α-quartz GeO2 (P3121), F on O's site, charge +1, atom: O with 2 Ge at 1.72 to 1.78 Å, 2.8 Å from the defect by HSE06 ΔSCF on r2SCAN geometries (remark: such values missed their lab check) => O 1s core-level shift relative to the perfect crystal 1.16 eV
interstitial F at the coincidence interface of Si-terminated CoSi2(111) with N-terminated wurtzite AlN(000-1), one impurity atom per 1.10 nm², near-coincidence match of 9:13 surface cells, in-plane rotation 13.9°, misfit accommodated by straining AlN 0.7% and 0.7% by RPBE (remark: not checked against measurements; an idealized interface, with no sites tried inside the AlN) => lowest segregation energy relative to an interstitial site in bulk CoSi2 (negative = favored) -2.81 eV
amorphous TiO2 with 4.1 OH per nm², reaction O-H* + Hf(NMe2)4 → O-Hf(NMe2)3* + HNMe2 (Hf(NMe2)4 = tetrakis(dimethylamido)hafnium) at a full inhibitor layer of trimethoxy(propyl)silane (bound by Si(nPr)(OMe)3 + H* → SiC5H13O2* + CH4O; 2.0 per nm²), 1.46 nm² cell by r2SCAN+rVV10 (remark: not checked against measurements; one patch of a glass that a learned potential made; other bonds change too) => ΔE_rxn (separated reactants → adsorbed products) -1.65 eV, ΔE, separated reactants → separated products -0.86 eV
Pca2_1 ZrO2:(Ga,Sc) with 6.25% Ga and 6.25% Sc on the cation sublattice and 3.12% charge-compensating V_O on the O sublattice, zero stress, single Zr28Ga2Sc2O62 SQS, lowest-energy unconstrained switching path found, 32 f.u. reversed by r2SCAN (remark: not checked against measurements; the polar phase is strongly distorted) => activation barrier for ferroelectric switching 44.3 meV per formula unit
Cl⁺ fragment ion production via e⁻ + CH2(SiCl3)2 → SiCl3CH2SiCl2 + Cl⁺ + 2e⁻ in the gas phase, parent molecule: bis(trichlorosilyl)methane by ωB97M-V//ωB97X-D3(BJ) (remark: not checked against measurements) => 0 K thermochemical threshold energy 17.84 eV
bare Mo(110), MoO2Cl2 adsorbed on a full inhibitor layer of (dimethylamino)trimethylsilane (bound by SiMe3(NMe2) → SiC5H14N* + ½ H2; 2.0 per nm²), 1.54 nm² cell, gas at 10 Pa by transition-state theory on r2SCAN+rVV10 (remark: not checked against measurements; with estimated vibrations) => base-10 logarithm of the equilibrium fractional coverage of the intact adsorbate at 400 °C, without reactions -0.4
gas-phase dissociative ionization e⁻ + aniline → Ph⁺ + NH2 + 2 e⁻ by r2SCAN-D4//ωB97X-D3(BJ) => 0 K thermochemical threshold energy 12.41 eV
amorphous In-Ga-Zn oxide (In:Ga:Zn = 10:1:1), O atom (of a hydroxyl; neighbours In at 2.13 Å (which has 6 O), In at 2.25 Å (6 O), In at 2.34 Å (6 O); H at 1.008 Å; 1.01 Å from the defect) at interstitial H (charge +1; as a hydroxyl; nearest metals Zn at 2.2 Å, In at 2.6 Å, In at 2.7 Å, In at 2.8 Å and In at 2.9 Å) by r2SCAN with half a core hole (remark: such values missed their lab check; a learned potential made the glass) => chemical shift of the O K absorption edge onset vs. the same atom with the defect absent 1.93 eV, centre-of-gravity shift of the O K-edge absorption spectrum with respect to the same atom in the defect-free cell 1.69 eV
gas-phase dissociative ionization e⁻ + GaMe2(NMe2) → GaMe(NMe2) + CH3⁺ + 2 e⁻ by r2SCAN-D4//ωB97X-D3(BJ) (remark: not checked against measurements) => 0 K thermochemical threshold energy 13.17 eV
the reaction Al(C2H5)F* → Al(C2H5)* + F* on Al/Co-terminated CoAl(110) by r2SCAN+rVV10//rev-vdW-DF2 (remark: this method puts whole depositions too far uphill; the slab's lower magnetic state isn't used) => energy change of the surface reaction, each species adsorbed on its own 0.42 eV
a-Al2O3 (7.2 OH/nm²), reaction C11H19O2* + H* → Hthd at a full inhibitor layer of 2,2,6,6-tetramethyl-3,5-heptanedione (enol) (bound by Hthd + OH* → C11H19O2* + H2O; 1.8 per nm²), 1.11 nm² surface unit cell by transition-state theory on r2SCAN+rVV10 (remark: this method missed its lab check on layers' densities and losses; crowded by its periodic images; one patch of a glass that a learned potential made; the slab has a lower form) => Arrhenius activation energy in the forward direction at 250 °C 1.42 eV, base-10 logarithm of the forward frequency factor in s⁻¹ at 250 °C 13.1, log10[k₊ (s⁻¹)] for the forward reaction at 250 °C -0.6, common logarithm of the rate coefficient for the reverse process (per second) at 250 °C 12.3
one Sn atom on free-standing graphene with a six-atom hole (one ring) whose 6 rim atoms each carry one H, where it lands by r2SCAN+rVV10 (remark: this method missed its lab check) => vertical distance from the sheet midplane 1.90 Å
Li2ZnSi (P63/mmc), r2SCAN structure by LAK => average Fermi velocity 7.24 ×10⁵ m/s
non-crystalline HfSiO4, one Kr atom, energetically preferred site in one glass model, centered 3.32 Å from the nearest atom of the unperturbed network, closest approach Kr–O at 3.38 Å by rev-vdW-DF2 on r2SCAN+rVV10 geometries (remark: not checked against measurements; a learned potential made the glass) => solution energy (relative to the free gas, negative if bound) -0.31 eV
α-cristobalite SiO2(101) with 4.9 NH2 per nm², band of the Si-N stretch of NH2 bonded to Si (mixed with the motion of the slab's own bonds; 3 modes per cell) at the reacting site before the step N-H* + Hf(NEtMe)4 → N-Hf(NEtMe)3* + HNEtMe, 1.6 nm² cell by PBEsol (remark: not checked against measurements; one of several forms of this termination; rough, from few k-points) => infrared band strength per cell, summed over the two in-plane axes 75 km/mol
bare Ru(0001), reaction HfCp(NMe2)3 → C11H22HfN3* + H* (by C-H scission; HfCp(NMe2)3 = (cyclopentadienyl)tris(dimethylamido)hafnium) at a full inhibitor layer of 1,3-dimethylimidazol-2-ylidene (bound by IMe → C5H7N2* + ½ H2; 3.8 per nm²), less one molecule per cell,, 1.57 nm² cell by r2SCAN+rVV10 (remark: not checked against measurements; a product has no bond to the surface, and might desorb) => ΔE_rxn (separated reactants → adsorbed products) -0.04 eV
CuAl2 (I4/mcm), B migration by the interstitial mechanism, in the fastest direction, along [001] by RPBE + harmonic transition-state theory on rescaled r2SCAN geometries and vibrations (remark: not checked against measurements) => log10 of the diffusion coefficient in m²/s at 100 °C -10.4, log10 of the diffusion coefficient in m²/s at 400 °C -8.8, log10 of the diffusion coefficient in m²/s at 800 °C -8.1, diffusion Ea (local Arrhenius slope, 400 °C) 0.27 eV, base-10 logarithm of the Arrhenius prefactor for diffusion in m²/s at 400 °C -6.8
Mo(NH)F5* decomposition to Mo(NH)F4* + F* over Mo/N-terminated β-Mo2N(001) by r2SCAN+rVV10//rev-vdW-DF2 (remark: this method puts whole depositions too far uphill; may include the slab's own magnetism) => energy change of the surface reaction, each species adsorbed on its own -2.16 eV
W5Si3 (pentatungsten trisilicide) (I4/mcm), native W interstitial (W_i) by r2SCAN (remark: not checked against measurements; its lowest form is W on Si's site plus Si interstitial) => effective formation energy at 300 °C and exact stoichiometry 5.26 eV, pairing energy for W on Si's site and Si interstitial (energy released on pairing) 0.67 eV
surface reaction SiH2I2* → SiHI2* + H* on the Ni-terminated δ-Ni2Si(100) surface (axes b < a < c) by harmonic transition-state theory on optB88-vdW//rev-vdW-DF2 (remark: the same calculation in rev-vdW-DF2 missed its lab check on barriers; an adsorbate has partly split; it probably has a faster way to split) => 200 °C forward rate constant, log10(k/s⁻¹) 10.7, 300 °C forward rate constant, log10(k/s⁻¹) 11.0, 400 °C forward rate constant, log10(k/s⁻¹) 11.3
amorphous In-Zn mixed oxide with a molar In-to-Zn ratio of 1:5, O atom (bonded to 4 Zn; 3.37 Å from the defect) at an O vacancy (charge +2; the missing O was bonded to 4 Zn; nearest metals Zn at 1.9 Å, Zn at 2.0 Å, Zn at 2.1 Å, Zn at 2.5 Å and Zn at 2.9 Å) by r2SCAN (remark: such values missed their lab check; a learned potential made the glass) => ¹⁷O quadrupole coupling constant (C_Q) 2.78 MHz, EFG asymmetry parameter η 0.61
a free-standing (111) film of 2 cation layers cut from monoclinic (P21/c) ZrO2, bare by r2SCAN+rVV10 (remark: not checked against measurements) => surface stress f along the 7.33 Å cell axis (f > 0 for tension) 4.26 N/m, surface stress in the in-plane direction orthogonal to the 7.33 Å edge of the surface cell (positive values tensile) 2.57 N/m, shear surface stress abs(f12) (axis 1 along the 7.33 Å lattice vector) 1.13 N/m
gas-phase dissociative electron attachment e⁻ + Nb(NtBu)H3 → NbH3⁻ + NtBu by PBE0-D3(BJ)//ωB97X-D3(BJ) (remark: not checked against measurements; the double hybrid and the other functionals disagree) => 0 K thermochemical threshold energy 4.39 eV
4H-silicon carbide (P63mc), Si-site Cr (CrSi), 4H polytype, charge -2, spin 2, on the quasi-cubic site of Si, about C3v symmetry, nucleus: Si with 4 C at 1.81 to 1.90 Å, 3.08 Å from the atom with the most spin, mean of 6 alike by HSE06 (remark: the isotropic part lacks core polarization) => smallest-magnitude principal value of the ²⁹Si hyperfine tensor -9.53 MHz, intermediate-magnitude principal value of the ²⁹Si hyperfine tensor -10.2 MHz, ²⁹Si principal hyperfine coupling constant of largest magnitude -11.2 MHz